Computed values

Calculations on Mn₂IrCoGe₂ (P6̄m2, hexagonal) with GGA-PBEsol yield an a of 4.148 angstrom, a lattice constant c of 5.170 angstrom, a density of 10.91 g/cm^3 and an average nearest-neighbor distance of 2.426 angstrom.

Calculations on PbSi4C7 (P-6) with PBE+D3(BJ) yield an a of 5.334 angstrom, a lattice constant c of 6.533 angstrom, a density of 4.164 g/cm^3, an average nearest-neighbor distance of 1.697 angstrom, a minimum distance from Pb to its nearest neighbors of 2.178 angstrom and a largest Pb–ligand distance in the first coordination shell of 2.178 angstrom.

With GGA-PBE, we obtain for Si₈Ge₃C₃Sn₂ (P3m1, trigonal) (uniaxial strain ε = +1% along [0001]) an a of 3.711 angstrom, a lattice constant c of 25.38 angstrom, a density of 3.929 g/cm^3, an average nearest-neighbor distance of 2.204 angstrom, a minimum distance from C to its nearest neighbors of 1.890 angstrom and a largest C–ligand distance in the first coordination shell of 2.237 angstrom.

Calculations on TiPdSi₂ (Pmc2₁, orthorhombic) ((010) in-plane biaxial strain of -2%) with GGA-PBE yield an a of 3.673 angstrom, a b-axis length of 10.53 angstrom, a lattice constant c of 6.097 angstrom, a density of 5.926 g/cm^3, an average nearest-neighbor distance of 2.478 angstrom and a minimum distance from Si to its nearest neighbors of 2.407 angstrom.

With GGA-PBEsol, we obtain for RhCo (P6̄m2, hexagonal) an a of 2.619 angstrom, a lattice constant c of 4.141 angstrom, a density of 10.92 g/cm^3, an average nearest-neighbor distance of 2.564 angstrom, a minimum distance from Rh to its nearest neighbors of 2.564 angstrom and a largest Rh–ligand distance in the first coordination shell of 2.619 angstrom.

With r²SCAN, we obtain for Ti₂CuAl (P4/mmm, tetragonal) ((001) in-plane biaxial strain of +1%) an a of 2.845 angstrom, a lattice constant c of 15.01 angstrom, a density of 5.092 g/cm^3, an average nearest-neighbor distance of 2.732 angstrom, a minimum distance from Cu to its nearest neighbors of 2.673 angstrom and a largest Cu–ligand distance in the first coordination shell of 2.845 angstrom.

With PBE+D3(BJ), we obtain for In3Ga5Te3Se5 (P3m1) (+3% biaxial strain in the (0001) plane) an a of 4.098 angstrom, a lattice constant c of 32.19 angstrom, a density of 5.216 g/cm^3, an average nearest-neighbor distance of 2.613 angstrom, a minimum distance from Se to its nearest neighbors of 2.575 angstrom and a largest Se–ligand distance in the first coordination shell of 2.678 angstrom.

With GGA-PBEsol, we obtain for Al₂SbAs (P4̄m2, tetragonal) (P4̄m2 ordered phase) an a of 4.188 angstrom, a lattice constant c of 5.931 angstrom, a density of 4.002 g/cm^3 and an average nearest-neighbor distance of 2.534 angstrom.